Simulation summary

formula & symmetry & functional & result \\
\hline
Cu4 K2 S3 & #193 & r2SCAN+rVV10 & density 3.65 g/cm^3; E_hull (compound itself excluded from the hull) 161 meV atom⁻¹; cohesion energy 3.60 eV per atom \\
ordered Cs0.5Rb0.5I & #166 & DFT-PBE & total magnetic moment per atom 0.00 μB/atom \\
Cu3 Pt1 & #221 & DFT (r2SCAN) & bulk modulus 190 GPa \\
Mn7Sb2S10 & C2 & r2SCAN+rVV10 & volume per atom 22.0 Å³/atom \\
Li3 Mn1 O5 Rh1 & #12 & DFT (r2SCAN) & total magnetic moment per atom 0.00 μB/atom \\
Br1 Cl2 La1 Y1 & #12 & DFT (r2SCAN) & computed direct gap Eg^dir 0.55 eV \\
Cu1 Tc1 Ti2 & #225 & DFT (r2SCAN) & total magnetic moment per atom 0.00 μB/atom \\
Cu1 Hf1 Pt1 & #63 & DFT (r2SCAN) & volume per atom 16.4 Å³/atom \\
NaH2PO4 & Fdd2 & hybrid DFT (HSE06) & computed VBM–CBM gap 7.39 eV \\
Ba1 O5 Pb1 W1 & #12 & DFT (r2SCAN) & bulk modulus 47 GPa \\
Bi3 Na1 S5 & #12 & DFT-PBE & volume per atom 26.3 Å³/atom \\
Mn1 O4 Sc1 & #88 & DFT (r2SCAN) & volume per atom 10.3 Å³/atom \\
Cu2 F6 Na1 & #76 & DFT (r2SCAN) & density 3.40 g/cm^3; E_hull (compound itself excluded from the hull) 31 meV atom⁻¹; cohesion energy 3.59 eV per atom \\
ordered Rb0.5NaLi0.5BeF4 & #164 & G₀W₀@r2SCAN & smallest direct quasiparticle gap from G0W0 on top of r2SCAN 12.44 eV; difference between the direct and fundamental band gaps (G0W0 from r2SCAN) 0.05 eV \\
Cl8 Fe2 Pd1 & #12 & r2SCAN+U+rVV10 & total magnetic moment per atom 0.00 μB/atom \\
K4 O3 Rb2 & #12 & hybrid DFT (HSE06) & E_form -0.93 eV per atom \\